Simulation summary

Task: estimate the rVV10 result for C8H5FN4 (space group P-1) (at 3 GPa).
Answer: volume 9 Å³/atom

Task: estimate the GAM result for MgV2B6 (space group P6/mmm, No. 191).
Answer: density of states within about 0.2 eV of the Fermi level 0.261 states/eV per atom

Task: estimate the optPBE-vdW result for ZrVMo2N4 (space group P3m1).
Answer: volume 10 Å³/atom

Q: What does r²SCAN give for ordered La2Ti0.5Zr0.5O5 (space group Amm2, No. 38)?
A: The volume is 17 Å³/atom.

Task: estimate the vdW-DF3-opt1 result for Pd2AlPb (space group P2_1/c, No. 14) (remark: doubtful: it includes the strain energy of another functional's geometry).
Answer: formation energy -0.5 eV/atom

Q: What does HSE06 give for TiFe2CoNi (space group P4mm, No. 99) (on the lattice of MnFe2CoNi)?
A: The calculated band gap is 0.0 eV.

Q: What does PBEsol give for Ir3Co4 (space group Immm, No. 71) (at 9 GPa)?
A: The longest distance from Co to its first shell of neighbours is 2.585 Å and the change in volume is -2.780 %.

Q: What does HSE06 give for Al2ZnSnN4 (space group Pm, No. 6) (on the lattice of Sc2ZnSnN4)?
A: The calculated band gap is 1.7 eV.

Q: What does r²SCAN give for VCrGaC (space group P3m1, No. 156) (P3m1 order with 33% unlike pairs)?
A: The volume is 11 Å³/atom.

Q: What does MACE-MPA-0+D3(BJ) (machine-learned potential) give for SrCa2Ga4O9 (space group R32, No. 155) (remark: without LO-TO splitting)?
A: The highest zone-center phonon frequency is 722 cm-1.

Task: estimate the MACE-MPA-0 (machine-learned potential) result for CoPt7Si2 (space group I4/mmm).
Answer: lowest optical phonon at the zone centre (negative if imaginary) 57.36 cm⁻¹

Task: estimate the PBEsol result for ScTaCoSi2 (space group C2/m, No. 12) (at 2 GPa).
Answer: density of states within about 0.2 eV of the Fermi level 0.674 states/eV per atom

Q: What does MACE-MPA-0 (machine-learned potential) give for LiGeBiSe3 (space group P3m1, No. 156)?
A: The formation energy is -0.6 eV/atom.

Q: What does HSE06 give for Na2MoF6 (space group P-31m, No. 162) (+1.5% biaxial strain in the (10-10) plane, other dimensions held)?
A: The largest spin moment on one atom is 1.738 μB.

Task: estimate the r²SCAN result for CdZn5Se4Te2 (space group P31m) (+0.8% biaxial strain in the (0001) plane).
Answer: mean electron effective mass 0.12 m_e

Task: estimate the PBEsol result for ordered CuBS1.5Se0.5 (space group Pc, No. 7) (-3% uniaxial strain along [100]).
Answer: volume 14 Å³/atom